We ran transition-state theory on rev-vdW-DF2//r2SCAN+rVV10 on the reaction O-H* + VOCl3 → O-VOCl2* + HCl (first ligand exchange) on hydroxylated α-Al2O3(0001), with 15.3 bridging OH per nm² (1.37 nm² cell) (remark: r2SCAN+rVV10 missed its lab check on barriers; a higher saddle may lie on the way; the products lie above the transition state; the saddle covers only a later part of the step) and found that its base-10 logarithm of the rate constant (s⁻¹) at 100 °C, with the start of the path as the reference state is 9.7, its base-10 logarithm of the rate constant (s⁻¹) at 200 °C, with the start of the path as the reference state is 10.4, its base-10 logarithm of the rate constant (s⁻¹) at 300 °C, with the start of the path as the reference state is 10.9 and its base-10 logarithm of the rate constant (s⁻¹) at 400 °C, with the start of the path as the reference state is 11.2. We ran transition-state theory on HSE06-D3(BJ)//r2SCAN+rVV10 with a ωB97M-V cluster correction on the reaction O-SnBr3* + H2O → O-SnBr2(OH)* + HBr (co-reactant's ligand exchange; following O-H* + SnBr4 → O-SnBr3* + HBr; the grafted Sn is bonded to one O of the surface) on α-cristobalite SiO2(101) with 4.9 single silanols per nm² (1.63 nm² cell) (remark: r2SCAN+rVV10 missed its lab check on barriers; the products lie above the transition state) and found that its log10(k/s⁻¹) from the adsorbed state at 400 °C is 3.4. We ran transition-state theory on HSE06-D3(BJ)//r2SCAN+rVV10 on the reaction AlCl3(g) → AlCl2* + Cl* (dissociative adsorption; the two halves go to the two atoms of one dimer) at whichever two nearby dimer atoms give the lowest path (bare Ge and bare Ge) on bare Ge(001)-2×1 surface (surface cell area 2.56 nm²) (remark: r2SCAN+rVV10 missed its lab check on barriers; the saddle may be that of another motion) and found that its log10(k/s⁻¹) from the adsorbed state at 300 °C is 8.3, its log10(k/s⁻¹) from the adsorbed state at 400 °C is 9.0 and its log10(k/s⁻¹) from the adsorbed state at 500 °C is 9.5. When the etch step (*N)SiCl3 + HCl(g) + H2O(g) → *NH + H2O(g) + SiCl4(g) (HCl breaking the last Si-N back bond, with H2O as the proton's relay; once the site has reacted with 2 HCl) on β-Si<sub>3</sub>N<sub>4</sub>(0001) with a mixed termination of 6.0 NH and 6.0 Cl per nm² (1.50 nm² supercell) is calculated with transition-state theory on HSE06-D3(BJ)//r2SCAN+rVV10 with a ωB97M-V cluster correction (remark: r2SCAN+rVV10 missed its lab check on barriers; includes the strain of a crowded layer), the log10(k/s⁻¹) for barrier crossing from the adsorbed state at 25 °C is -16.9, the log10(k/s⁻¹) for barrier crossing from the adsorbed state at 250 °C is -5.1 and the log10(k/s⁻¹) for barrier crossing from the adsorbed state at 600 °C is 1.1. We ran transition-state theory on RPBE//r2SCAN+rVV10 on the etch step (*Si)2(*SiH)Si(OH) + HF(g) + HF(g) → (*Si)2SiF(OH) + *SiH2 + HF(g) (HF breaking the Si-Si dimer bond, with a second HF as the proton's relay) on Si(100)-(2×1):H,OH in which every dimer carries one OH and one H and every OH sits on the same side of the row (surface unit cell of 1.18 nm²) (remark: r2SCAN+rVV10 missed its lab check on barriers; a higher saddle may lie on the way; the surface is metastable, as it has a lower form) and found that its log10(k/s⁻¹) from the adsorbed state at 25 °C is -14.6, its log10(k/s⁻¹) from the adsorbed state at 250 °C is -2.4 and its log10(k/s⁻¹) from the adsorbed state at 600 °C is 4.1. We ran transition-state theory on HSE06-D3(BJ)//r2SCAN+rVV10 on the etch step (*Ge)(*GeH)(*Si)Si(OH) + HF(g) + H2O(g) → (*GeH)(*Si)SiF(OH) + *GeH + H2O(g) (HF breaking the Si-Ge back bond, with H2O as the proton's relay) on Si<sub>0.5</sub>Ge<sub>0.5</sub>(100) with Si–OH and Ge–H on every dimer, alternating between the two sides of the row (reacting Si initially bonded to O (1.66 Å), Si (2.36 Å), Ge (2.39 Å) and Ge (2.47 Å), breaking the 2.39 Å bond, cell area 1.22 nm²) (remark: r2SCAN+rVV10 missed its lab check on barriers; one random arrangement of the alloy) and found that its log10(k/s⁻¹) for barrier crossing from the adsorbed state at 600 °C is 0.8.